DFT results

Compound; Space group; Theory; Atomic volume [A^3/atom]
CsHg2UI6; R-3; r2SCAN+U; 50.2